DFT results

Yb2FeSbO7 (Imma) / r²SCAN+U / 5s-projected electron count per Sb site in the occupied bands 0.7 / band center ε_5s − E_VBM of occupied Sb states -8.78 eV / 5p-projected electron count per Sb site in the occupied bands 1.1 / band center ε_5p − E_VBM of occupied Sb states -5.65 eV / 2p-projected electron count per O site in the occupied bands 5.0 / band center ε_2p − E_VBM of occupied O states -3.22 eV
NiPO4 (C2) / r²SCAN+U / 3d-projected electron count per Ni site in the occupied bands 8.0 / nickel 3d band centre (filled states only, Fermi level at zero) -3.57 eV / 3p-projected electron count per P site in the occupied bands 1.0 / phosphorus 3p band centre (filled states only, Fermi level at zero) -5.37 eV / 2p-projected electron count per O site in the occupied bands 5.0 / oxygen 2p band centre (filled states only, Fermi level at zero) -3.24 eV
EuSc2O4 (Fd-3m) / r²SCAN / 5d-projected electron count per Eu site in the occupied bands 1.0 / band center ε_5d − E_VBM of occupied Eu states -5.72 eV / 4f-projected electron count per Eu site in the occupied bands 6.8 / band center ε_4f − E_VBM of occupied Eu states -0.12 eV / 3d-projected electron count per Sc site in the occupied bands 1.2 / band center ε_3d − E_VBM of occupied Sc states -5.93 eV
C10H12N4O5S (P1) / r²SCAN+rVV10 / 2p-projected electron count per N site in the occupied bands 3.6 / band center ε_2p − E_VBM of occupied N states -5.45 eV / 3p-projected electron count per S site in the occupied bands 3.8 / band center ε_3p − E_VBM of occupied S states -3.76 eV
Au7In3 (P-1) / r²SCAN / 5d-projected electron count per Au site in the occupied bands 9.7 / gold 5d band centre (filled states only, Fermi level at zero) -4.59 eV / 5s-projected electron count per In site in the occupied bands 1.4 / indium 5s band centre (filled states only, Fermi level at zero) -5.78 eV / 5p-projected electron count per In site in the occupied bands 2.2 / indium 5p band centre (filled states only, Fermi level at zero) -3.92 eV
BaSrPdO3 (C2/m) / r²SCAN / 5p-projected electron count per Ba site in the occupied bands 5.9 / band center ε_5p − E_VBM of occupied Ba states -11.69 eV / 4d-projected electron count per Pd site in the occupied bands 8.6 / band center ε_4d − E_VBM of occupied Pd states -2.66 eV / 2p-projected electron count per O site in the occupied bands 5.2 / band center ε_2p − E_VBM of occupied O states -2.61 eV
BiWSbO6 (C2) / r²SCAN / 5s-projected electron count per Sb site in the occupied bands 1.6 / band center ε_5s − E_VBM of occupied Sb states -5.56 eV / 5p-projected electron count per Sb site in the occupied bands 1.5 / band center ε_5p − E_VBM of occupied Sb states -3.36 eV / 2p-projected electron count per O site in the occupied bands 4.9 / band center ε_2p − E_VBM of occupied O states -3.08 eV
oldhamite (CaS) / r²SCAN / 3p-projected electron count per S site in the occupied bands 5.4 / band center ε_3p − E_VBM of occupied S states -1.42 eV
La2AgGaTe5 (Cmc21) / r²SCAN+rVV10 / 4d-projected electron count per Ag site in the occupied bands 9.9 / band center ε_4d − E_VBM of occupied Ag states -3.63 eV / 5d-projected electron count per La site in the occupied bands 1.9 / 4f-projected electron count per La site in the occupied bands 0.2 / band center ε_4f − E_VBM of occupied La states -1.36 eV / 4s-projected electron count per Ga site in the occupied bands 1.2
CaYCu10 (Pmmm) / r²SCAN / 4d-projected electron count per Y site in the occupied bands 2.3 / yttrium 4d band centre (filled states only, Fermi level at zero) -2.83 eV / 3d-projected electron count per Cu site in the occupied bands 9.8 / copper 3d band centre (filled states only, Fermi level at zero) -3.18 eV
C16H12N6O2 (P21/c) / r²SCAN+rVV10 / 2p-projected electron count per C site in the occupied bands 2.7 / band center ε_2p − E_VBM of occupied C states -4.78 eV / 1s-projected electron count per H site in the occupied bands 0.7 / band center ε_1s − E_VBM of occupied H states -5.24 eV / 2p-projected electron count per O site in the occupied bands 4.1 / band center ε_2p − E_VBM of occupied O states -5.58 eV
Mg2Ag6Ga (P42/mnm) / r²SCAN / 4d-projected electron count per Ag site in the occupied bands 9.9 / silver 4d band centre (filled states only, Fermi level at zero) -5.26 eV / 4s-projected electron count per Ga site in the occupied bands 1.5 / gallium 4s band centre (filled states only, Fermi level at zero) -6.63 eV / 4p-projected electron count per Ga site in the occupied bands 3.1 / gallium 4p band centre (filled states only, Fermi level at zero) -3.25 eV
In(NO3)3 (Cc) / r²SCAN / 5s-projected electron count per In site in the occupied bands 0.6 / band center ε_5s − E_VBM of occupied In states -6.76 eV / 5p-projected electron count per In site in the occupied bands 0.8 / band center ε_5p − E_VBM of occupied In states -6.77 eV / 2p-projected electron count per N site in the occupied bands 1.8 / band center ε_2p − E_VBM of occupied N states -7.75 eV
TiPt2Zn (Pmmn) / r²SCAN / 3d-projected electron count per Ti site in the occupied bands 2.9 / titanium 3d band centre (filled states only, Fermi level at zero) -2.73 eV / 5d-projected electron count per Pt site in the occupied bands 9.0 / platinum 5d band centre (filled states only, Fermi level at zero) -4.01 eV / 3d-projected electron count per Zn site in the occupied bands 10 / zinc 3d band centre (filled states only, Fermi level at zero) -7.72 eV
Pd2AuGe4 (R-3m) / r²SCAN / 4p-projected electron count per Ge site in the occupied bands 2.6 / germanium 4p band centre (filled states only, Fermi level at zero) -3.74 eV
GaNbVO6 (P42nm) / r²SCAN+U / 3d-projected electron count per V site in the occupied bands 2.9 / band center ε_3d − E_VBM of occupied V states -3.04 eV / 2p-projected electron count per O site in the occupied bands 4.9 / band center ε_2p − E_VBM of occupied O states -3.24 eV